[HSE06 on r2SCAN geometries] amorphous ternary oxide containing gallium and zinc in a mole ratio of 1 to 2, Zn atom (bonded to 4 O and 1 H; to 5 O without the defect; 1.66 Å from the defect) at an O vacancy holding one H (charge -1; as H on metal; the missing O was bonded to 2 Ga and 1 Zn; nearest metals Ga at 1.6 Å, Ga at 1.7 Å, Zn at 2.1 Å, Zn at 2.6 Å and Zn at 3.5 Å) (remark: such values missed their lab check; a learned potential made the glass; metals trap two of the electrons, and in HSE06 such forms are almost never as stable as charge +1): ⁶⁷Zn NQCC (C_Q) = 22.4 MHz
[ωB97M-V/SMD//B3LYP-D4] the aqueous cleavage of the Si-O bond of Si(NH2)(OH)2-OSiH3 (a cluster model of silicon oxynitride) by water, 3 further explicit waters, in pure water, associative path (remark: this method missed its lab check; probably overstates the barrier, as another protonated group would leave first): activation free energy at 25 °C (largest rise from the reactants or any earlier minimum) = 70.5 kJ/mol, log10 of the reaction rate per bond in 1/s from the Eyring equation for pure water at 25 °C = 0.4
[ωB97M-V/SMD//B3LYP-D4] fourth intermediate in the aqueous cleavage of the Si-O bond of Si(OH)F2-OSiH3 (a cluster model of SiO2) by two HF, 3 further explicit waters, etchant at 1 mol/L, its parts already together, associative path; at this point: adduct: WBI of the Si–O bond to the leaving group = 0.51, IAO partial charge of the central Si = 1.98 e, IAO charge on the leaving O = -0.97 e
[HISS] near-interface W_Ga plus H in an a-SiO₂/a-InGaZnO₄ stack, 6.1 Å into the amorphous InGaZnO4 from interface 1 (remark: one site in one model; shallow levels aren't counted; the passivant doesn't stay bonded at the defect; includes a wider rearrangement of the stack): stable charge state q at EF = EV (amorphous InGaZnO₄) = 4 e, stable charge state at the CBM of amorphous InGaZnO₄ = 2 e
[HSE] polar orthorhombic (Pca21) HfO2 with Dy on 18.8% of the cation sites and compensating vacancies on 4.69% of the O sites, stress-free, one quasi-random Hf26Dy6O61 cell (remark: not checked against measurements; the polar phase is strongly distorted): mean electronic dielectric constant = 4.27
[r²SCAN] gallium arsenide (GaAs) (F4̄3m), shifted (110) APB, after sliding sideways from the ideal structure, repeated every 30 Å (remark: not checked against measurements; a shift away from the gap comes only from the repetition): calculated band gap reduction = 0.128 eV, VBM shift relative to the perfect crystal = 0.154 eV, conduction band offset relative to the perfect crystal (positive upward) = 0.026 eV
[r2SCAN+rVV10] tetragonal (P42/nmc) ZrO2 with uncompensated vacancies on 1.56% of the O sites, clamped to the polar phase's (111) plane at +2% biaxial strain, in its own lowest orientation, Zr32O63 cell (remark: this method missed its lab check; functionals disagree widely): average low-frequency dielectric constant at constant strain = 69.2, static relative permittivity perpendicular to the film plane, strain held fixed, 4-fold axis inclined about 55° to the normal = 31.8, smallest eigenvalue of the static εr tensor at zero strain change = 17.8, intermediate principal value of the clamped static dielectric tensor = 41.9, highest principal static relative permittivity at constant strain = 147.8
[r2SCAN+rVV10//rev-vdW-DF2] protonation of adsorbed acac by CH₃OH* to form Hacac* and CH₃O* on Ru(0001), Hacac: acetylacetone (enol), acac: acetylacetonate (remark: not checked against measurements): reaction energy relative to isolated adsorbed species, without coadsorbate interactions = -0.10 eV